First-principles data

Q: What does r²SCAN give for an interstitial C atom at the Al3Sc(111) / N-terminated wz-AlN(000-1) coincidence heterointerface (A = 1.16 nm² per solute, coincidence lattice of 4:13 surface meshes, azimuthal rotation 13.9°, AlN strained by 3.2% and 3.2%) (remark: not checked against measurements; an idealized interface, with no sites tried inside the AlN; the conductor would break within itself first; the fracture surfaces are metastable; includes a transfer of charge that parted faces wouldn't have)?
A: The E_seg,FS (interstitial site in bulk Al3Sc, solute on the AlN fracture surface, negative if favourable) is -2.02 eV.

Q: What does HSE give for an N-site dangling bond with two Si back-bonds occupied by S instead of N, near the Si3N4/Si(001) interface (0.4 Å deep in a-Si3N4, measured from interface 1) (remark: one site in one model; one charge is only metastable; the glass itself may hold the carrier; its depth differs with its charge; this method missed its lab check)?
A: The thermodynamic transition level ε(+2/0) relative to the Si valence band maximum is -0.96 eV.

Task: estimate the r²SCAN+rVV10 result for the etch step *Ga + *OH + HCl(g) + H2O(g) → *Ga-Cl + H2O(g) + H2O(g) (HCl turning OH into H2O, with H2O as the proton's relay) on hydroxylated beta-phase Ga2O3(010) carrying 5.8 on-top OH and 5.8 bridging OH per nm² (1.37 nm² surface cell) (remark: not checked against measurements; no saddle was found; the barrier from the intact adsorbed state is unknown).
Answer: energy barrier measured from the path's initial state 0.00 eV

Task: estimate the r²SCAN result for an O atom (bonded to 2 In, 1 Ga and 1 Zn; 2.84 Å from the defect) at an O vacancy with one H 3.5 Å away (charge -1; as H on metal; the missing O was bonded to 2 In and 1 Zn; the metals nearest to the vacant site are In at 1.6 Å, Zn at 1.7 Å, Zn at 1.8 Å, In at 3.6 Å and Zn at 4.0 Å) in amorphous In-Ga-Zn oxide (In:Ga:Zn = 2:1:2) (remark: such values missed their lab check; a learned potential made the glass; metals trap two of the electrons, and in HSE06 such forms are almost never as stable as charge +1; the sign means little, as η is near 1).
Answer: ¹⁷O quadrupolar coupling constant C_Q -2.04 MHz and asymmetry parameter η of the electric field gradient tensor 1

Task: estimate the r²SCAN result for a Zn atom (bonded to 4 O; 3.56 Å from the defect) at an O vacancy holding two H (charge +2; as one H on metal and a hydroxyl; the missing O was bonded to 2 Ga and 1 Zn; nearest metals Ga at 1.9 Å, Ga at 1.9 Å, Ga at 2.9 Å, Zn at 3.0 Å and Zn at 3.3 Å) in amorphous Ga-Zn-O with Ga:Zn = 1:2 (remark: such values missed their lab check; a learned potential made the glass).
Answer: C_Q(⁶⁷Zn) 26.3 MHz and asymmetry parameter η of the electric field gradient tensor 0.88

Task: estimate the HSE result for Ga-site Sc in GaSb (ground-state configuration in each charge state) (remark: not checked against measurements).
Answer: ΔE_f (q = 0) at a hydrostatic volume change ΔV/V_0 = -1.5% 78 meV, ΔE_f (q = 0) at a hydrostatic volume change ΔV/V_0 = +1.5% -74 meV, strain-induced shift in formation energy under -2% in-plane biaxial strain on (001), charge state q = 0 103 meV, strain-induced shift in formation energy under +2% in-plane biaxial strain on (001), charge state q = 0 -127 meV, strain-induced shift in formation energy for charge state q = 0, uniaxial stress along [110], ε = -1% 26 meV and strain-induced shift in formation energy for charge state q = 0, uniaxial stress along [110], ε = +1% -31 meV

Q: What does HSE06 on r²SCAN geometries give for an O atom (bonded to 2 Ga and 2 Zn; 3.00 Å from the defect) at an O vacancy holding one H (charge +1; as H on metal; the missing O was bonded to 1 Ga and 2 Zn; nearest metals Zn at 2.0 Å, Ga at 2.1 Å, Zn at 2.3 Å, Ga at 2.9 Å and Ga at 3.2 Å) in amorphous Ga-Zn-O with Ga:Zn = 1:1 (remark: such values missed their lab check; a learned potential made the glass)?
A: The ¹⁷O quadrupolar coupling constant C_Q is -3.97 MHz.

Q: What does PW6B95-D3(BJ)//ωB97X-D3(BJ) give for the gas-phase silylation Cu(P(CH3)3)(acac) + Si2H6 → Cu(P(CH3)3)(SiH3) + SiH3OC(CH3)(CHC(CH3)(O)) (acac: acetylacetonate) (remark: not checked against measurements)?
A: The ΔH of reaction at 298 K is 38.7 kJ mol⁻¹.

Q: What does optB88-vdW//rev-vdW-DF2 give for the surface reaction CH3CH(CH3)OH(ads) → CH3CH(CH3)O(ads) + H(ads) on Ir(111) precovered with 1.9 ethylcyclopentadienyl groups per nm² (surface cell area 1.61 nm²) (remark: the same calculation in rev-vdW-DF2 missed its lab check on clean surfaces' barriers; it binds differently on the clean surface; the clean surface's cell may differ in width)?
A: The ΔE_a,app (covered − clean), with gas-phase reference states is -0.11 eV.

Q: What does ωB97M-V/SMD//B3LYP-D4 give for the intermediate in the aqueous cleavage of the Ge-O bond of GeH(SiH3)2-OH (a cluster model of SiGe) by acid hydrolysis with H3O⁺ (3 further explicit waters, etchant at 1 mol/L, associative path; at this point: adduct)?
A: The WBI of the Ge–O bond to the leaving group is 0.15, the intrinsic atomic orbital partial charge on the central germanium atom is 0.44 e and the intrinsic atomic orbital (IAO) charge of the departing oxygen is -0.74 e.

Task: estimate the CCSD(T)//ωB97X-D3(BJ) result for the homogeneous gas reaction in which RhH(CO)4 and Ga(CH3)3 swap ligands to yield Rh(CH3)(CO)4 and GaH(CH3)2 (remark: not checked against measurements).
Answer: ΔH of reaction at 298 K 62.3 kJ mol⁻¹

Q: What does r²SCAN+rVV10 with HSE06 band edges give for a Mn interstitial defect in GeAsSe [Pnna] (remark: a lower state may be missing; a charge may not be stable; such peaks were too low in GaN)?
A: The emission peak energy for radiative hole capture in charge state +1 is 0.67 eV.

Task: estimate the DD-RSH-CAM result for a Pd interstitial defect in hexagonal MoTe2.
Answer: nearest-neighbour Pd–Te distance, charge state 0 2.52 Å

Q: What does PBEsol on r²SCAN geometries give for K_Mo in a-Mo2C (averaged over sites) (remark: not checked against measurements; a learned potential made the glass)?
A: The energy of substitution with K and Mo chemical potentials taken from the bulk elements is 5.19 eV.

Q: What does CCSD(T)//ωB97X-D3(BJ) give for the gas-phase dissociation Zr(NMe2)(OH)3 → Zr(NMe2)(OH)2 + OH (remark: not checked against measurements)?
A: The BDE(0 K) is 5.36 eV.

Task: estimate the r²SCAN+rVV10 result for the reaction H* + H* → H2(g) (recombinative desorption) at two neighbouring top atoms (In-H and In-H) on H-covered InN(0001) (H on three top atoms in four, 1.30 nm² cell).
Answer: d(H–H) at the TS (bond formed) 0.93 Å, transition-state interatomic distance of the In–H bond broken in the reaction, smaller of two values 2.02 Å, TS bond length of the longer of the two In–H bonds that are cleaved 2.07 Å and minimum possible magnitude of the imaginary frequency at the saddle point 489 cm-1

Q: What does binary-encounter-Bethe (BEB) theory on Hartree-Fock orbitals with an ωB97M-V threshold give for gaseous PHMe2 (name: dimethylphosphine) (remark: this method missed its lab check)?
A: The total electron-impact ionization cross section at the peak is 9.95 Å².

Task: estimate the r²SCAN+rVV10 result for a single W adatom on two layers of pseudomorphic Pd on Ru(0001) (remark: this method missed its lab check on metal adatoms; the added element's arrangement is assumed).
Answer: E_b of the adatom relative to the free atom (negative = bound) -4.735 eV

Task: estimate the B3LYP-D4/C-PCM result for IM3 in the aqueous-phase reaction of HF2⁻ with the Si-O bond of Si(OSiH3)F2-OSiH3 (SiO2 cluster model) (2 further explicit waters, etchant at 1 mol/L, associative path; at this point: adduct).
Answer: internuclear distance of the scissile Si–O bond to the leaving group 1.939 Å

Task: estimate the r²SCAN result for O-site N in anatase TiO2 (N↑ − N↓ equivalent to 1 μB at q = +2 and 0 μB at q = +1, higher-lying local minimum at q = +1) (remark: one charge is never the lowest (negative U); it has rearranged away from the named sites; a lower electronic state was found; one vibration describes it poorly; the host also self-traps holes; such values missed their lab check).
Answer: photoluminescence linewidth at 0 K for recombination of a valence-band hole with the defect in charge state +1 0.49 eV

Task: estimate the HSE result for Al-site Hf neighboring an Al-site vacancy in AlN (charge 0, spin 1, about Cs symmetry, nucleus: Al with 4 N at 1.87 to 1.89 Å, 1.87 Å from the atom with the most spin, mean of 2 alike, the higher in isotropic coupling's size of 2 such).
Answer: ²⁷Al quadrupolar coupling constant 2.97 MHz, η_Q 0.77, Voronoi spin population of the atom 0.000 electrons, net s-electron spin within the atom's projector augmented-wave sphere -0.003 electrons, p contribution to the site's PAW-sphere spin magnetisation -0.005 electrons and atomic d spin population ρ_d (PAW sphere) 0.005 electrons

Q: What does optB88-vdW//rev-vdW-DF2 give for the reaction MoCp(CO)2(NO)* → Mo(CO)2(NO)* + (Cp)* on Mo(110) precovered with 11.4 O per nm² (1.75 nm² cell) (remark: the same calculation in rev-vdW-DF2 missed its lab check on clean surfaces' barriers; the layer rearranges into a higher form than its reference, and a lower one may exist; the layer has a lower arrangement that the search missed)?
A: The activation barrier relative to the adsorbed reactant is 3.24 eV.

Task: estimate the HSE06 ΔSCF result for an O atom (bonded to 3 Hf at 2.08 to 2.21 Å; 2.4 Å from the defect's centre; 1.6 Å into the amorphous HfO2 from the interface) at an O vacancy (charge 0; 1.1 Å into the amorphous HfO2 from the interface) in a stack of a-HfO2 on a-InGa3Zn2O8 (remark: atoms' shifts narrowly missed their lab check; one small model of the interface).
Answer: E_B − ⟨E_B⟩ for O 1s (average taken inside the amorphous HfO2 without the defect) 0.03 eV

Task: estimate the optB88-vdW//rev-vdW-DF2 result for HCOO adsorbed on the (111) face of rhodium with an existing adlayer of 1.9 EtCp/nm² (surface cell area 1.57 nm²) (remark: the same calculation in rev-vdW-DF2 missed its lab check on clean surfaces).
Answer: E_f [H2O(g)/CH4(g)/H2(g) reference] 0.89 eV

Q: What does LAK on r²SCAN geometries give for a Ga atom (neighbours O at 1.81, 1.82 and 1.86 Å; nearest metal Ga at 2.85 Å; 1.98 Å from the defect) with the most spin in its sphere at an O vacancy with one H 3.4 Å away (charge 0; as H on metal; the missing O was bonded to 2 Ga and 1 Zn; the metals nearest to the vacant site are Ga at 1.3 Å, Ga at 2.0 Å, Zn at 2.6 Å, Zn at 3.1 Å and Zn at 3.4 Å) in a-InGaZnO (In:Ga:Zn = 1:1:2) (remark: not checked against measurements; a learned potential made the glass; the isotropic part lacks core polarization; this form is never the stable one in HSE06)?
A: The ⁶⁹Ga Fermi-contact hyperfine constant is 1080 MHz, the smallest-magnitude principal component of the ⁶⁹Ga HFC tensor is 1010 MHz, the gallium-69 principal hyperfine parameter A of intermediate magnitude is 1013 MHz and the principal ⁶⁹Ga hyperfine coupling constant of largest magnitude is 1218 MHz.

Task: estimate the RPBE on r²SCAN+rVV10 geometries result for a polar tetragonal (P4mm) PbTiO3(001) slab between the (001) faces of two short-circuited platinum electrodes (PbO-terminated film, 17 cation planes, fcc Pt electrodes clamped to the film lattice, abrupt monodomain model, top interface with a full layer of Ba on the outermost cation sites, polarization pointing into the top interface) (remark: not checked against measurements; carriers spilled into the film in r2SCAN+rVV10, so barriers and fields reflect a pinned band edge, not the interface).
Answer: out-of-plane electric field in the film (negative when opposite to the polarization) -3.5 MV/cm

Q: What does rev-vdW-DF2 give for F* on Si-terminated Mo3Si(110) (fluorine overlayer of 4.4 atoms/nm² (3 per cell), most loosely bound atom at its most stable binding site, others left adsorbed)?
A: The maximum displacement d_max of any host atom in response to all F in the supercell is 0.16 Å and the energy needed to deform the host lattice to accommodate all F atoms in the cell is 0.37 eV.

Task: estimate the HSE06 at r²SCAN's lattice result for an As-on-Ga antisite neighboring Ga-site B in GaAs (charge 0, Cs symmetry, local vibrational mode: the 2nd highest of 3).
Answer: vibrational wavenumber in the harmonic approximation using a cell with 64 sites and a single k point 544 cm-1

Task: estimate the r²SCAN result for solute Ta at the Σ9 (111)/(-1-15) asymmetric grain boundary ([1-10] tilt axis) in fcc copper (1.00 nm² per solute atom) (remark: this method missed its lab check).
Answer: min E_seg vs. substitutional solute in bulk Cu (E_seg < 0: segregation favored) -0.47 eV

Task: estimate the DD-RSH-CAM result for Zr-site Be in HfZrO4 [P2_1] (ordered alloy) (remark: a further charge may be stable).
Answer: most positive thermodynamically stable charge state 3 e and lower limit of the stable charge states -2 e

Q: What does RPBE//rev-vdW-DF2 give for the reaction Ru(EtCp)* → Ru* + (EtCp)* on Al/Ru-terminated RuAl(110) (remark: DFT didn't follow the whole path)?
A: The activation barrier relative to the adsorbed reactant is 2.05 eV.

Task: estimate the HSE06 ΔSCF on r²SCAN+rVV10 geometries result for a surface Zr atom (bonded to 8 O; 1.9 Å below the adsorbate-free surface's top heavy atom) beside intact adsorbed SiMe3(OEt) on (-111)-oriented monoclinic ZrO2 after surface hydroxylation (4.5 × 10¹⁴ OH/cm² in bridging sites) (0.75 nm⁻² coverage) (remark: its lab check passed, but had no case like this; a bond of the surface opens; less sure for a transition metal in a compound).
Answer: binding energy offset of the zirconium 3d5/2 photoemission peak from the substrate's own peak 0.16 eV